DFT results

Q: What does LDA on r²SCAN+rVV10 geometries give for a free-standing (110) film of 6 cation layers cut from tetragonal (P42/nmc) Hf0.5Zr0.5O2 (indexed on a 3.6 × 3.6 × 5.2 Å cell, Hf and Zr in alternate planes, with 1 × (O replaced by NH) on each face per 26 Å² cell) (remark: not checked against measurements)?
A: The total energy of the corresponding bulk phase relative to the bulk m-phase (P21/c) is 84.7 meV per cation.

Q: What does LDA on r²SCAN+rVV10 geometries give for a substrate-free HfO2 film with a thickness of 2 cation layers, cut parallel to the (111) plane of the polar Pca21 crystal (polar axis c, 1×2 cell, with 1 × (O²⁻ added on the positive face and O²⁻ taken off on the negative face) per 90 Å² cell, faces named by its polarization as cut) (remark: not checked against measurements)?
A: The total energy of the corresponding bulk phase relative to the bulk m-phase (P21/c) is 48.6 meV per cation.